Simulation summary

When GaIn$_{3}$P$_{3}$Sb [Pmm2, #25] is calculated with PBE+SOC, the calculated energy band gap is 0.00 eV.